| formula | system | method | remark | computed mean energy of the lowest majority-spin Mo d level in the gap (above the valence band edge) [eV] | computed bottom of the lowest majority-spin Mo d level in the gap (above the valence band edge) [eV] | computed top of the lowest majority-spin Mo d level in the gap (above the valence band edge) [eV] | filling of the lowest majority-spin Mo d level in the gap [%] | share on Mo of the lowest majority-spin Mo d level in the gap [%] |
|---|---|---|---|---|---|---|---|---|
| MgZnO$_2$ (Pmc21) with Mo replacing 6.25% of the Zn atoms, i.e. 1.3×10²¹ Mo atoms per cm³ | ordered alloy, periodic array of neutral dopants, at the undoped r2SCAN lattice, site symmetry 1, no spin-orbit coupling | HSE06 on r2SCAN geometries | not checked against measurements; another form is close in energy, and other methods may prefer it | 2.22 | 2.13 | 2.31 | 100 | 80 |